| Compound | Theory | Remark | Result |
|---|---|---|---|
| a-Ge₁₁Se₅₂Te₃₇ | r²SCAN+rVV10 | a learned potential made the glass | density (d) 4.879 g/cm3; elastic modulus (E) 16.350 GPa; average CN 2.327; mean bond length ⟨d⟩ 2.537 Å; energy of formation ΔEf 0.006 eV/atom |
| amorphous W80Si20 | r²SCAN | a learned potential made the glass | density (d) 16.251 g/cm3; average CN 12.443; mean bond length ⟨d⟩ 2.821 Å; energy of formation ΔEf 0.229 eV/atom |
| a-Sb₂₄Ge₈S₆₈ | r²SCAN+rVV10 | a learned potential made the glass | mass per unit volume 3.47 g/cm3 |
| amorphous Hf54Al46 oxynitride with 44% N | r²SCAN+rVV10 | a learned potential made the glass | mass per unit volume 7.35 g/cm3 |